HSE06 gives Be32Se31Te in No. 215 a calculated band gap of 3.4 eV. DD-RSH-CAM with spin-orbit coupling predicts that tin monoxide in No. 64 has a calculated excess of the least direct gap over the band gap by DD-RSH-CAM of 0.31 eV. derived from HSE06, and from the study of doping limits (r2SCAN, against HSE06's band edges) gives GeSe2Sr in No. 26 a span between the two doping limits of 1.30 eV. r2SCAN+rVV10 gives Hf2Ru3Sb2 (hafnium ruthenium antimonide) in No. 160 a density of 11.96 g/cm³, an energy above competing phases of -55 meV/atom and a cohesive energy of 6.26 eV/atom. r2SCAN gives CsSmO2 (cesium samarium oxide) in No. 194 an energy of formation of -2.8 eV/atom. r2SCANh gives O48TeW11Zn12 in No. 5 a calculated band gap of 4.2 eV. r2SCAN+rVV10 predicts that a B3Ca4DyO10(010) slab in No. 8 (atoms: as cut) (remark: from the mean of two faces 1.5 eV apart; 4f levels left out) has a semilocal ionisation energy of 6.54 eV and a semilocal electron affinity of 1.44 eV. r2SCAN gives AlBiCl4Te in No. 82 a net moment of 0.0 μB/atom. the study of a defect (r2SCAN, against HSE06's band edges) predicts that sulfur incorporated on the oxygen sublattice in Ca3GeO in No. 62 has a defect's formation energy in mid-gap, under the growth that favours it of 2.05 eV and a defect's formation energy in mid-gap on its cheapest site, under the growth that favours it of 2.05 eV. PBEsol predicts that Hf6Ni8Be15 intermetallic in No. 225 has a shear modulus of 102 GPa and a Young's modulus of 252 GPa. vdW-DF-cx predicts that Sr2Bi2Te5 (strontium bismuth telluride) in No. 164 has a net moment of 0.0 μB/atom. r2SCAN gives a (01-12)-oriented surface of Co3Te8 (cobalt telluride) in No. 148 a work function of 4.8 eV. r2SCAN predicts that Sc6MnSb2 in P-62m has a shear modulus of 42 GPa and a Young's modulus of 105 GPa. r2SCAN+U gives the (0001) surface of Li3Cr3TiO8 in R-3m an adsorption energy of H on an anion of 0.93 eV. r2SCAN gives Ca5Rh14B10 (calcium rhodium boride) in No. 69 a bulk modulus of 192 GPa. HSE06 gives Ca4As2Se in I-42d a volume of 25 Å³/atom. r2SCAN gives Zr54Cu intermetallic in No. 164 (without spin polarization) a volume of 23 Å³/atom. HSE06 predicts that HfSnO3 (hafnium tin oxide) in No. 38 has a calculated least direct gap of 3.39 eV. HSE06+D3 predicts that RbInTe (rubidium indium telluride) in No. 62 has a calculated least direct gap of 1.64 eV, a calculated band gap with spin-orbit coupling of 1.08 eV, a density of 4.93 g/cm³ and an energy above competing phases of 115 meV/atom. r2SCAN gives Y2Rh9B6 (yttrium rhodium boride) in No. 191 a shear modulus of 109 GPa and a Young's modulus of 281 GPa. RPBE predicts that a (0001)-oriented surface of Zr2Zn3Ga intermetallic in No. 166 has an adsorption energy of C by RPBE of 1.95 eV. r2SCAN gives a hexagonal GaInO3(10-11) slab a surface energy of 1.4 J/m2. PBEsol gives In2Ni3Se2 shandite a shear modulus of 36 GPa and a Young's modulus of 96 GPa. r2SCAN gives BaN8Si6 in No. 44 a volume of 12 Å³/atom. r2SCAN gives Co3Pd5 intermetallic in No. 65 a density of 10.72 g/cm³, an energy above competing phases of 46 meV/atom, a cohesive energy of 4.31 eV/atom and a states at Fermi level of 0.65 per eV per atom. r2SCAN gives BiGa23N24O24Zn24 in No. 8 a volume of 12 Å³/atom. G0W0 with spin-orbit coupling predicts that GeSiTe3 in No. 2 has a calculated band gap of 1.8 eV. r2SCAN gives monocalcium aluminate in No. 11 an electronic permittivity by r2SCAN of 3.08. r2SCAN gives interstitial C in HfNb2C2 in Immm a binding energy of one added C atom of 1.50 eV, a volume that one added C atom takes up of -1.1 Å³ and a change of the cell's net moment with one C atom added of 0.00 μB. r2SCAN predicts that double perovskite calcium orthotellurate has an electronic permittivity by r2SCAN of 3.44. r2SCAN gives UFeAl intermetallic in No. 38 an energy of the cheapest swap of two unlike atoms of 0.91 eV. the study of a defect (r2SCAN+rVV10, against HSE06's band edges) gives interstitial Zn in MgBeTe2 in I-42d a defect's formation energy in mid-gap, under the growth that favours it of 2.45 eV and an interstitial's formation energy in mid-gap, from its element of 2.31 eV.